Formula	Case	Method	Remark	Result
amorphous Si3N4 with surface densities of 4.3 NH2 and 4.3 NH per nm²	Mo(CO)6 adsorbed on a full inhibitor layer of CF3COOH (bound by CF3COOH + NH2* → C2O2F3* + NH3; 3.4 per nm²), 1.16 nm² cell	r2SCAN+rVV10	not checked against measurements; one patch of a glass that a learned potential made; the slab has a lower form	ΔE_ads for the molecularly adsorbed state (negative = stable) -0.69 eV
bulk bcc Cr	stress-free	r2SCAN+rVV10	not checked against measurements	lattice constant a 2.820 Å
amorphous InGaZnO4 with a low mass density of 5.53 g cm⁻³	In atom (with a share of the trapped electrons; neighbours O at 2.06, 2.13, 2.29 and 2.40 Å; nearest metal In at 2.76 Å; 2.03 Å from the defect) at an O vacancy (charge 0; the missing O was bonded to 4 In; nearest metals In at 2.0 Å, In at 2.1 Å, In at 2.5 Å, In at 2.5 Å and Ga at 3.5 Å)	r2SCAN ΔSCF	not checked against measurements; a learned potential made the glass	In 3d chemical shift in binding energy, referenced to the average of all In sites in the defect-free film -0.33 eV
Σ19 (331) twin boundary in B20 CoSi	-	PBEsol	not checked against measurements; the boundary was relaxed in a higher electronic state	σ_GB (grain boundary energy) 1.634 J/m^2
Si3N4/Al0.25Ga0.75N (polar faces)	N atom (bonded to 2 Si at 1.73 Å and 1 Ga at 1.91 Å; 3.7 Å from the defect's centre; 1.2 Å into the amorphous Si3N4 from the interface at the metal face (0001) of Al0.25Ga0.75N) at interstitial H (charge -1; 0.9 Å into the amorphous Si3N4 from the interface at the metal face (0001) of Al0.25Ga0.75N) in a stack	r2SCAN ΔSCF on HSE06 geometries	atoms' shifts narrowly missed their lab check; one small model of the interface; a bond of the stack has broken; includes this model's interface dipole	N 1s CLS vs. the mean BE in the defect-free Al0.25Ga0.75N interior -0.70 eV
gaseous AlCl2(NMe2)	name: dichloro(dimethylamido)aluminium	ωB97X-D3(BJ)	-	Hirshfeld charge of the aluminum atom 0.56 e; Hirshfeld charge on each Cl atom -0.20 e; Hirshfeld charge on the NMe2 ligand -0.17 e
Co at the Cu/β-Si3N4 coincidence phase boundary, (111) plane of Cu against (0001) plane of β-Si3N4	one solute atom per 0.50 nm², matched at 9:1 surface cells, rotated by 0°, Si3N4 strained by -0.3% and -0.3%	PBEsol	not checked against measurements; an idealized interface, with no sites tried inside the Si3N4	E_seg at the most favorable segregation site, relative to a substitutional site in bulk Cu (negative if bound) -0.44 eV
amorphous Al2O3 with 7.2 OH per nm²	surface Al atom (bonded to 5 O, and to N of the adsorbate; 1.8 Å below the adsorbate-free surface's top heavy atom) beside intact adsorbed SiH2(NMe2)2, coverage 0.90 per nm²	HSE06 ΔSCF on r2SCAN+rVV10 geometries	its lab check passed, but had no case like this; one small patch, and a learned potential made the glass; the surface is metastable, as it has a lower form	Al 2p3/2 chemical shift referenced to the substrate's own Al 2p3/2 line 0.60 eV